DFT results

Calculations on the reaction Hf(OiPr)4 → HfC12H28O4(H)* (in which the surface's Si-H bond parts, with what it took from the surface in brackets; Hf(OiPr)4 = tetraisopropoxohafnium) on H-capped silicon (100)-(2×1) surface, one H on each atom of the dimers (simulation cell cross-section 2.36 nm²) with r²SCAN+rVV10 (remark: other bonds change too) yield a product-state length of the newly formed O–Si bond of 1.70 Å.
With r²SCAN+rVV10, we obtain for the reaction C8H18O3P* + H2O → OctPO3H2 + OH* at a full inhibitor layer of octylphosphonic acid (bound by OctPO3H2 + OH* → PC8H18O3* + H2O; 4.1 per nm²) on amorphous SiO₂ surface with an OH density of 4.1 nm⁻² (simulation cell cross-section 1.45 nm²) (remark: one patch of a glass that a learned potential made; the reference surface relaxed to a lower form; the slab has a lower form) a product-state length of the newly formed O–Si bond of 1.65 Å.